Simulation summary

PBEsol on HSE06 geometries run on Si (elemental silicon), Sb–S complex (Sb_{Si}–S_{Si}), charge 0, spin 1/2, about C3v symmetry, nucleus: S with 3 Si at 2.31 Å, part of the defect, 2.31 Å from the atom with the most spin (remark: the cell is far too small for this state) finished: quadrupole coupling eQVzz/h of ³³S = 24.6 MHz, net spin on the atom (in its Voronoi cell) = 0.030 electrons
HSE06 run on monoclinic HfO2 (P21/c), S on O's site next to Zr on Hf's site, charge +1, spin 1/2, on the O site with 3 Hf at a mean 2.08 Å, about C1 symmetry, nucleus: S with 2 O at 2.35 to 2.58 Å, 3 Hf at 2.43 to 2.78 Å and 1 Zr at 2.89 Å, part of the defect and with the most spin (remark: this charge is never the stable one) finished: quadrupole coupling eQVzz/h of ³³S = -32.5 MHz, field-gradient asymmetry η = 0.17, net spin on the atom (in its Voronoi cell) = 0.545 electrons, net s spin on the atom (in its PAW sphere) = 0.014 electrons, net p spin on the atom (in its PAW sphere) = 0.360 electrons, net d spin on the atom (in its PAW sphere) = 0.005 electrons
PBEsol on HSE06 geometries run on 4H-carborundum (P6_3mc, #186), S–N complex (S_{C}–N_{C}), 4H polytype, charge 0, spin 1/2, on the hexagonal site of C and the quasi-cubic site of C, about Cs symmetry, nucleus: S with 4 Si at 2.15 to 2.46 Å, part of the defect, 2.33 Å from the atom with the most spin (remark: probably depends on the cell's size) finished: quadrupole coupling eQVzz/h of ³³S = 7.06 MHz, net spin on the atom (in its Voronoi cell) = 0.017 electrons
DD-PBE0 on HSE06 geometries run on AlN (aluminium nitride), S–O complex (S_{N}–O_{N}), charge +1, spin 1/2, about C1 symmetry, nucleus: S with 4 Al at 2.21 to 2.28 Å, part of the defect, 2.28 Å from the atom with the most spin (remark: this charge is never the stable one) finished: quadrupole coupling eQVzz/h of ³³S = -1.26 MHz, net spin on the atom (in its Voronoi cell) = -0.001 electrons